Calculated properties

PBEsol on HSE06 bands with spin–orbit coupling run on SnOsNbLi (space group F-43m, No. 216) finished: μn (directional avg., T = 300 K) = 247.4 cm²/Vs, Tr(μh)/3 at T = 300 K = 131.0 cm²/Vs
PBEsol on HSE06 bands with spin–orbit coupling run on LiGeNO (space group R3m) finished: μn (directional avg., T = 300 K) = 323.5 cm²/Vs, μe in the basal plane at 300 K = 374.3 cm²/Vs, electron mobility (∥ c, 300 K) = 222.0 cm²/Vs
PBEsol on HSE06 bands with spin–orbit coupling run on ordered Ge0.5Si0.5C (space group P-6m2, No. 187), at a pressure of 1.5 GPa finished: μn (directional avg., T = 300 K) = 187.8 cm²/Vs, μe in the basal plane at 300 K = 250.8 cm²/Vs, electron mobility (∥ c, 300 K) = 61.85 cm²/Vs, Tr(μh)/3 at T = 300 K = 61.47 cm²/Vs, hole drift mobility μp (⊥ c, T = 300 K) = 82.63 cm²/Vs, μh along c at 300 K = 19.15 cm²/Vs
PBEsol on HSE06 bands with spin–orbit coupling run on CaSrSi (space group P4_2/mmc, No. 131) finished: μn (directional avg., T = 300 K) = 87.91 cm²/Vs, μe in the basal plane at 300 K = 87.29 cm²/Vs, electron mobility (∥ c, 300 K) = 89.14 cm²/Vs, Tr(μh)/3 at T = 300 K = 36.62 cm²/Vs, hole drift mobility μp (⊥ c, T = 300 K) = 26.05 cm²/Vs, μh along c at 300 K = 57.75 cm²/Vs
PBEsol on HSE06 bands with spin–orbit coupling run on ordered AlSe0.5S0.5 (space group R3m, No. 160) finished: μn (directional avg., T = 300 K) = 122.0 cm²/Vs, μe in the basal plane at 300 K = 129.5 cm²/Vs, electron mobility (∥ c, 300 K) = 106.8 cm²/Vs, Tr(μh)/3 at T = 300 K = 37.66 cm²/Vs, hole drift mobility μp (⊥ c, T = 300 K) = 6.940 cm²/Vs, μh along c at 300 K = 99.09 cm²/Vs
PBEsol on HSE06 bands with spin–orbit coupling run on AlN (space group Fm-3m), at 20 GPa finished: μn (directional avg., T = 300 K) = 970.4 cm²/Vs, Tr(μh)/3 at T = 300 K = 96.25 cm²/Vs; vs experiment: AlN (P63mc) at ambient pressure: electron mobility 426 cm²/(V s); AlN (wurtzite, P63mc) at ambient pressure: hole mobility 14 cm²/(V s) (highest value)
PBEsol on HSE06 bands with spin–orbit coupling run on ordered YSc0.5In0.5N2 (space group Pmm2, No. 25) finished: μn (directional avg., T = 300 K) = 232.6 cm²/Vs, electron mobility parallel to the applied stress at 300 K = 333.6 cm²/Vs, mean transverse electron mobility (⊥ to the loading axis, 300 K) = 182.0 cm²/Vs
PBEsol on HSE06 bands with spin–orbit coupling run on ordered Si0.5Ge0.5 (space group R-3m, No. 166) finished: μn (directional avg., T = 300 K) = 1098 cm²/Vs, μe in the basal plane at 300 K = 1106 cm²/Vs, electron mobility (∥ c, 300 K) = 1082 cm²/Vs, electron mobility (strain-plane average, 300 K) = 1106 cm²/Vs, electron mobility μ⊥ (perpendicular to the strained plane, T = 300 K) = 1082 cm²/Vs
PBEsol on HSE06 bands with spin–orbit coupling run on AlNaS2 (space group R3m, No. 160) finished: μn (directional avg., T = 300 K) = 75.77 cm²/Vs, μe in the basal plane at 300 K = 92.83 cm²/Vs, electron mobility (∥ c, 300 K) = 41.64 cm²/Vs
PBEsol on HSE06 bands with spin–orbit coupling run on CuPt-ordered Ga2PAs (space group R3m) finished: μn (directional avg., T = 300 K) = 1583 cm²/Vs, μe in the basal plane at 300 K = 1803 cm²/Vs, electron mobility (∥ c, 300 K) = 1145 cm²/Vs, Tr(μh)/3 at T = 300 K = 466.6 cm²/Vs, hole drift mobility μp (⊥ c, T = 300 K) = 614.2 cm²/Vs, μh along c at 300 K = 171.4 cm²/Vs; vs experiment: GaP0.5As0.5 (alloy, F-43m): electron mobility 250 cm²/(V s) (single crystal, film, 1.5e+17 carriers per cm³, 300 K, epitaxial, n-type, Se, Te or Sn doped)
PBEsol on HSE06 bands with spin–orbit coupling run on MoN2 (space group P-6m2, No. 187) finished: μn (directional avg., T = 300 K) = 854.7 cm²/Vs, μe in the basal plane at 300 K = 998.6 cm²/Vs, electron mobility (∥ c, 300 K) = 566.8 cm²/Vs, electron mobility (strain-plane average, 300 K) = 998.6 cm²/Vs, electron mobility μ⊥ (perpendicular to the strained plane, T = 300 K) = 566.8 cm²/Vs, Tr(μh)/3 at T = 300 K = 2990 cm²/Vs
PBEsol on HSE06 bands with spin–orbit coupling run on RhHfLiGe (space group F-43m, No. 216) finished: μn (directional avg., T = 300 K) = 43.15 cm²/Vs, Tr(μh)/3 at T = 300 K = 87.65 cm²/Vs
PBEsol on HSE06 bands with spin–orbit coupling run on BaPbTe2 (space group R-3m) finished: μn (directional avg., T = 300 K) = 151.5 cm²/Vs, μe in the basal plane at 300 K = 191.6 cm²/Vs, electron mobility (∥ c, 300 K) = 71.24 cm²/Vs, Tr(μh)/3 at T = 300 K = 25.35 cm²/Vs, hole drift mobility μp (⊥ c, T = 300 K) = 32.33 cm²/Vs, μh along c at 300 K = 11.38 cm²/Vs
PBEsol on HSE06 bands with spin–orbit coupling run on Al2InP3 (space group I-4m2, No. 119) finished: μn (directional avg., T = 300 K) = 386.8 cm²/Vs, μe in the basal plane at 300 K = 332.5 cm²/Vs, electron mobility (∥ c, 300 K) = 495.3 cm²/Vs, electron mobility (strain-plane average, 300 K) = 332.5 cm²/Vs, electron mobility μ⊥ (perpendicular to the strained plane, T = 300 K) = 495.3 cm²/Vs, Tr(μh)/3 at T = 300 K = 174.2 cm²/Vs
PBEsol on HSE06 bands with spin–orbit coupling run on ordered In0.5Al0.5P0.5Sb0.5 (space group Pmm2, No. 25), at a pressure of 6 GPa finished: μn (directional avg., T = 300 K) = 557.7 cm²/Vs, Tr(μh)/3 at T = 300 K = 597.2 cm²/Vs
PBEsol on HSE06 bands with spin–orbit coupling run on ZnGaInO4 (space group R3m, No. 160), biaxial ε∥ = -3%, (0001) plane finished: μn (directional avg., T = 300 K) = 325.6 cm²/Vs, electron mobility (strain-plane average, 300 K) = 334.3 cm²/Vs, electron mobility μ⊥ (perpendicular to the strained plane, T = 300 K) = 308.4 cm²/Vs; vs experiment: ZnGaInO4 (amorphous): electron mobility 2.5 cm²/(V s) (Hall mobility, low-quality film (low laser fluence), as deposited, 3-5e19 carriers per cm3)